a cluster of 6 Nb atoms on α-cristobalite SiO2(101) terminated by 2.4 OSi(CH3)3 and 2.4 OH groups per square nanometer (most stable structure located, not reacted with the substrate) was studied in PBEsol (remark: the same calculation in r2SCAN+rVV10 missed its lab check; may include a change of the surface itself; an atom lies within the surface; rests on an intact structure that is metastable against reacting with the surface; a cluster reacted with the surface in this method; the flat form isn't level), where its energy per atom relative to the bulk metal equals 2.70 eV and its energy to split into adsorbed clusters of 3 and 3 atoms equals 5.87 eV.
The reaction Si-CH3 + HBr → Si-Br + CH4 of one molecule with one Si-CH3 bond in non-crystalline SiC hydrogenated to 42 at.% H (cell formula Si40C44H60) (lowest value found among bonds of this type) was studied in r2SCAN+rVV10 (remark: this method missed its lab check on reaction energies; the glass is a bond-switching model), where its reaction energy (from the free gas and the empty glass, with the by-product removed to the gas, negative if favourable) equals -1.34 eV.